Calculated properties

## monoclinic FeO10P2Ti2 [P2_1/c, monoclinic]
r2SCAN+U results
remark: without LO-TO splitting
ω_max(Γ): 1140 cm-1

## tetragonal ordered Ge0.5Si0.5O2 [I-4, tetragonal]
r²SCAN results
refractive index for light polarized perpendicular to the c axis: 1.537
refractive index for light polarized along the c axis: 1.546

## Ba2ZrTaS6 [P21/c]
HSE06 + spin-orbit coupling results
undoped Seebeck coefficient α at room temperature (scattering rate ∝ DOS): -4 μV/K
undoped Seebeck coefficient α at 600 K (scattering rate ∝ DOS): -8 μV/K
undoped Seebeck coefficient α at 900 K (scattering rate ∝ DOS): -11 μV/K

## trigonal CoInO6Te [P312, trigonal]
r2SCAN+U results
Co-projected mean phonon frequency: 357 cm-1
In-projected mean phonon frequency: 162 cm-1
Te-projected mean phonon frequency: 263 cm-1
O-projected mean phonon frequency: 501 cm-1